Q: What does DFT (LDA) give for the (100) face of BaSO4 (#62) (thickness t = 13.3 Å) (remark: doubtful: it includes the strain energy of another functional's geometry)?
A: The surface energy is 0.70 J/m².

Task: estimate the DFT (PBEsol) result for a (001)-oriented film of NiBiSe (t ≈ 9 Å, outermost Bi atoms replaced with As).
Answer: average nearest-neighbor distance 2.416 Å, thickness d from the bottommost to the topmost atom 7.468 Å and substituent–host nearest-neighbor distance in the film 2.340 Å

Q: What does DFT (PBEsol) give for Mn2AgSnSe4 (#121)?
A: The density of states within about 0.4 eV of the Fermi energy is 0.333 states/eV per atom and the max. atomic spin moment m_s is 3.890 μB.

Q: What does hybrid DFT (HSE06) give for an iron substitutional on copper (Fe_{Cu}) in Mg3Y2Cu (#166) (sublattice concentration 1/4) (remark: doubtful)?
A: The total spin magnetic moment of the cell is 2.861 μB.

Task: estimate the hybrid DFT (HSE06) result for the (11-20) face of AlSnS2 (#166) (thickness t = 6.9 Å).
Answer: vacuum work function 5.68 eV

Task: estimate the DFT (r2SCAN) result for F substituting for N in MoN (P63/mmc) (1 in 16).
Answer: lattice parameter along the a axis 2.870 Å, c-axis length 11.48 Å, mean distance between the dopant and its 6 nearest neighbours 2.376 Å and change in average atomic volume 2.023 %

Task: estimate the HSE12 result for the (100) face of ScSeS (#2) (thickness t = 7.4 Å) (remark: doubtful: it includes the strain energy of another functional's geometry).
Answer: surface energy 0.68 J/m²

Q: What does BEEF-vdW give for a neutral Ti vacancy (next to 4 Cu, 2 Mo and 8 Ti) in Ti5MoCu2 (I4/mmm) (32-atom cell)?
A: The density of states within about 0.4 eV of the Fermi energy is 1.258 states/eV per atom.